DFT results

r2SCAN molecular dynamics predicts that one impact of a neutral 25 eV Xe atom on Cu(111) without adsorbates (incident along the normal, aimed at a point 0.1 Å from the highest Cu atom, on a line that passes 0.10 Å from Cu at the top and 1.36 Å from Cu 2.1 Å below the top, slab at 0 K) (remark: one trajectory, not a mean) has a kinetic energy of the reflected xenon atom of 1.88 eV, a final-to-initial energy ratio of scattered Xe of 7.5 %, a Xe reflection angle (from the surface normal) of 5 deg and a θ_scat of reflected Xe (measured from the incident direction) of 175 deg.